Calculated properties

According to r2SCAN on r2SCAN+rVV10 geometries, intact adsorbed BuOH on uncovered (110) face of molybdenum (coverage 0.89 × 10¹⁴ cm⁻²) has a work function with the adsorbate present of 3.61 eV.
At the PBE0-D3(BJ)//ωB97X-D3(BJ) level, gaseous TeHF (name: fluorohydridotellurium) (remark: this method's mean absolute error is over its lab check's limit) shows an EA (adiabatic) of 1.25 eV.
At the PBEsol ΔSCF on r2SCAN+rVV10 geometries level, an O atom (in C5MoO5; bonded to C; accepting an H bond from O; one of 4 alike) of the adsorbed product of the step Mo(CO)6 → Mo(CO)5* + CO on hydroxylated α-cristobalite SiO2(101) (single silanols, 4.9 OH/nm²) (coverage 0.61 × 10¹⁴ cm⁻²) (remark: its lab check passed, but had no case like this; the product may have lower forms) shows an O 1s core ionization energy (relative to the vacuum level of the surface with no adsorbate, calibrated using one experimental peak) of 538.74 eV and a ΔBE(O 1s) vs. the substrate peak of 0.80 eV.
According to HSE06 + one-dimensional multiphonon theory, the Va_Si-B_Ge complex in zinc-blende SiGe [F-43m] (atomically ordered alloy, net magnetization 0 μB/cell (q = +1), 1 μB/cell (q = 0)) (remark: the carrier changes its orbital on the way; such values missed their lab check badly, and real capture can be far faster) has a σp(T = 300 K) for direct multiphonon capture of a hole at a defect of charge 0 of 2.6e-14 cm², a σp(T = 150 K) for direct multiphonon capture of a hole at a defect of charge 0 of 5.1e-14 cm², a σp(T = 450 K) for direct multiphonon capture of a hole at a defect of charge 0 of 1.8e-14 cm², a hole capture coefficient Cp at 300 K by direct multiphonon capture, initial charge state 0 of 4.5e-07 cm³/s and an apparent activation energy Eσ for hole capture at charge 0, from the cross-section near 300 K of -0.03 eV.
According to r2SCAN+rVV10, gadolinium-doped wurtzite Al0.83Sc0.17N (2.08% of cation sites) (cell and ions relaxed to zero stress, single Al39Sc8GdN48 SQS cell) has a density ρ of 3.495 g/cm³, an effective polar phonon frequency for E ⊥ c of 632 1/cm and an effective frequency of polar phonons polarized along c of 548 1/cm.
According to RPBE//rev-vdW-DF2, CH3CH(ads) → CH3C(ads) + H(ads) on the Ru(0001) surface has a transition-state energy relative to the adsorbed reactant of 0.03 eV.
According to B3LYP-D4/C-PCM with no outer waters, [TiOF2(OH)2]²⁻ dissolved in water (five-coordinate, distorted square pyramid, S = 0) has a smallest bond length between Ti and F of 1.924 Å, a d_max(Ti–F) of 1.935 Å, a Ti–O bond length for the oxo ligand of 1.689 Å, a minimum Ti–OH bond distance of 1.967 Å and a maximum Ti–OH bond distance of 1.974 Å.
At the transition-state theory on rev-vdW-DF2//r2SCAN+rVV10 level, the reaction Si-H* + SiMe3(NMe2) → Si-NMe2* + SiHMe3 (SiMe3(NMe2) = (dimethylamino)trimethylsilane) on β-Si3N4(0001) with a mixed termination of Si-H at 6.0 nm⁻² and NH at 6.0 nm⁻² (1.50 nm² slab cell, gas phase at 10 Pa) (remark: this method missed its lab check on sticking probabilities; with estimated vibrations) shows an activation energy of the reaction from the adsorbed state, from the local Arrhenius slope at 250 °C of 2.18 eV, a log10(k/s⁻¹) from the adsorbed state at 250 °C of -10.7, a log kb (base 10, backward reaction, s⁻¹) at 250 °C of -7.5 and a log10 of the reaction probability at 250 °C of -24.3.
At the ωB97X-D3(BJ) level, gaseous AsO2Br⁻ (doublet, anion of: bromodioxoarsenic) shows an energy of zero-point vibrations of 0.169 eV.
According to r2SCAN-D4/SMD//B3LYP-D4, Si–O bond cleavage in SiF3-OAs(OH)2 (a cluster model of As-doped oxide) by OH⁻ in aqueous solution (associative alternative to the lowest reaction path identified, at 1 M etchant with 3 more explicit waters) (remark: this method missed its lab check) has a ΔG‡(25 °C, largest rise from reactants or any earlier minimum) of 53.4 kJ mol⁻¹.
At the HSE06 on r2SCAN geometries level, an H atom (neighbours Zn at 1.55 Å (which has 2 O); nearest O at 2.62 and 2.65 Å) at interstitial H (charge -1; as H on metal; nearest metals Zn at 1.6 Å, Ga at 2.4 Å, Ga at 2.6 Å, Zn at 3.3 Å and Zn at 3.4 Å) in InGaZnO4 quenched into the amorphous state at 270 K ps⁻¹ (remark: such values missed their lab check, which had only other elements; a learned potential made the glass; usually not the lowest form at this charge; includes a lasting rearrangement of the glass) shows a C_Q (e²qQ/h) of ²H of 0.068 MHz and an electric-field-gradient (EFG) asymmetry η of 0.11.
At the PBEsol level, antipolar o-ZrO2 (Pbca) with 6.25% Sc cation substitution compensated by 1.56% vacancies on the O sublattice (εxx = εyy = +1% referred to the polar phase's (111) plane, this phase's own lowest-energy orientation, one SQS realization, Zr30Sc2O63) (remark: not checked against measurements) shows a shortest lattice parameter of the pseudocubic cell of 5.047 Å, an intermediate pseudocubic lattice parameter of 5.109 Å and a largest pseudocubic lattice parameter of 5.257 Å.
At the PBEsol level, C-vacancy-assisted migration of C-site N in zinc-blende SiC (path: the lowest for long-range travel, charge +1) (remark: not checked against measurements) shows a migration barrier of 3.60 eV.
At the LAK with a full core hole on r2SCAN geometries level, an O atom (neighbours Ga at 1.86 Å (which has 4 O), In at 2.13 Å (5 O), In at 2.23 Å (5 O), In at 2.31 Å (6 O); 2.62 Å from the defect) at an O vacancy (charge +2; the missing O was bonded to 1 In and 2 Ga; nearest metals Ga at 2.0 Å, In at 2.4 Å, Ga at 2.6 Å, Zn at 2.6 Å and In at 3.2 Å) in non-crystalline In–Ga–Zn oxide with [In]:[Ga]:[Zn] = 1:2:1 (remark: such values missed their lab check; a learned potential made the glass; includes a lasting rearrangement of the glass) shows a defect-induced shift of the same atom's O K-edge onset of 0.42 eV and an O K-edge absorption centroid shift relative to the same atom without the defect of 0.22 eV.
According to transition-state theory on HSE06-D3(BJ)//r2SCAN+rVV10, the reaction Ru(tmm)(CO)3 → Ru(tmm)(CO)2* + CO (Ru(tmm)(CO)3 = tricarbonyl(trimethylenemethane)ruthenium) at a full inhibitor layer of acetic acid (bound by AcOH + OH* → C2H3O2* + H2O; 5.6 per nm²), less one molecule per cell, on Cu2O(100) with 5.6×10¹⁴ cm⁻² bridging OH (copper native oxide model) (1.43 nm² slab cell, gas phase at 10 Pa) (remark: not checked against measurements; with estimated vibrations) has a log10(r_net / s⁻¹) per site at 150 °C, competing reactions neglected of -27.8, a log10(r_net / s⁻¹) per site at 250 °C, competing reactions neglected of -22.7 and a log10(r_net / s⁻¹) per site at 350 °C, competing reactions neglected of -19.3.
At the r2SCAN molecular dynamics level, the recoil ejection of N from the surface of AlN(10-10) surface without adsorbates (kick 50° from the outward normal at a random open azimuth to the N atom, which has 3 N-Al bonds to the surface and is outermost, 0.93 nm² cell at 0 K, one trajectory after a recoil of 10.58 eV) shows a local magnetic moment in the atomic spheres of the N at 7.17 fs of 0.00 Bohr magnetons, a local magnetic moment in the atomic spheres of the N at 14.41 fs of 0.20 Bohr magnetons, a local magnetic moment in the atomic spheres of the N at 24.37 fs of 1.31 Bohr magnetons, a local magnetic moment in the atomic spheres of the N at 34.81 fs of 1.53 Bohr magnetons, a local magnetic moment in the atomic spheres of the N at 49.42 fs of 1.70 Bohr magnetons and a local magnetic moment in the atomic spheres of the N at 66.58 fs of 1.78 Bohr magnetons.
At the r2SCAN level, interstitial Ru in tetragonal BaTiO3 [P4mm] (remark: the perfect host is probably unstable at 0 K; the spin is unsure; a lower state may be missing) shows a number of singly occupied orbitals in the +4 charge state of 4, a number of singly occupied orbitals in the +3 charge state of 3, a number of singly occupied orbitals in the +2 charge state of 2, a number of singly occupied orbitals in the +1 charge state of 1, a number of singly occupied orbitals in the 0 charge state of 0.0 and a local magnetic moment on the Ru atom in charge state +4, within its PAW sphere of 2.50 Bohr magnetons.
According to r2SCAN, an In atom (bonded to 6 O; to 5 O without the defect; 3.65 Å from the defect) at an O vacancy holding one H (charge -1; as H on metal; the missing O was bonded to 1 In, 1 Ga and 2 Zn; nearest metals In at 1.8 Å, Zn at 2.0 Å, Zn at 2.3 Å, Ga at 2.7 Å and Ga at 3.5 Å) in amorphous In-Ga-Zn oxide (In:Ga:Zn = 2:1:1) (remark: not checked against measurements; a learned potential made the glass; it may ionize in a larger cell; metals trap two of the electrons, and in HSE06 such forms are almost never as stable as charge +1; without the cell's charged background, about 0.2 eV higher per unit of positive charge; with the core hole its sign may differ) has an In 1s binding energy shift in the initial-state approximation, relative to the In mean in the pristine film of 0.31 eV and an initial-state In 1s core-level shift (CLS) from the same atom's binding energy in the pristine structure of 0.07 eV.
At the rev-vdW-DF2 level, Pt_3 on bare Si(100)-p(2×2) featuring buckled surface dimers, no passivation (putative global minimum, including any reaction with the surface) (remark: the same calculation in r2SCAN+rVV10 missed its lab check; an atom lies within the surface; it reacts with the surface, and a lower structure may well be missing) shows a per-atom dissociation energy of the supported cluster into isolated adatoms of 0.82 eV.
According to PBEsol, polar orthorhombic (Pca21) HfO2 with Ba on 3.12% of the cation sites and Nb on 6.25% of the cation sites (stress-free, one quasi-random Hf29Nb2BaO64 cell) (remark: not checked against measurements) has a cell parameter a of 5.246 Å, a b-axis lattice constant of 5.037 Å and a unit-cell edge c of 5.063 Å.
According to transition-state theory on optB88-vdW//r2SCAN+rVV10, HfCl4 adsorbed on a full inhibitor layer of (dimethylamino)trimethylsilane (bound by SiMe3(NMe2) + H* → SiC3H9* + C2H7N; 2.5 per nm²), less one molecule per cell, on disordered RuO2 layer on Ru(0001), with 3.8 OH per nm² (a model of ruthenium's native oxide) (1.57 nm² cell) (remark: not checked against measurements; its electronic state is in doubt; one patch of a glass that a learned potential made; with estimated vibrations) has a molecular desorption activation energy from the local Arrhenius slope at 250 °C of 2.29 eV, a log10 of the molecular desorption rate constant in s⁻¹ at 150 °C of -8.6, a log10 of the molecular desorption rate constant in s⁻¹ at 250 °C of -3.4 and a log10 of the molecular desorption rate constant in s⁻¹ at 350 °C of 0.2.
According to RPBE + harmonic transition-state theory on rescaled r2SCAN geometries and vibrations, B migration by the interstitial mechanism in Ir [Fm-3m] (under 1 bar each of B2H6 and H2, as if the solution stayed dilute and no compound formed) (remark: the same calculation in r2SCAN missed its lab check on diffusivities; beyond the dilute limit, so only a formal value) has a log10 permeability in atoms/(m·s) at 400 °C of 5.6 and a log10 permeability in atoms/(m·s) at 800 °C of 14.0.
At the PBE0-D3(BJ)//ωB97X-D3(BJ) level, the gas-phase dissociative ionization e⁻ + ZnMe2(NCMe) → ZnMe(NCMe)⁺ + CH3 + 2 e⁻ (NCMe: acetonitrile) (remark: not checked against measurements) shows an Eth (thermochemical, 0 K) of 7.82 eV.
According to B2GP-PLYP-D3(BJ)//ωB97X-D3(BJ), O-atom loss on electron ionization of gaseous PtOF2 (products: PtF2⁺ + O + 2 e⁻) (remark: not checked against measurements) has an Eth (thermochemical, 0 K) of 13.87 eV.